First-principles data

| Compound | Symmetry | Theory | Cell volume per atom [A^3/atom] |
|---|---|---|---|
| MoTiSn2Se8 | C2/m, #12 | r²SCAN | 25.5 |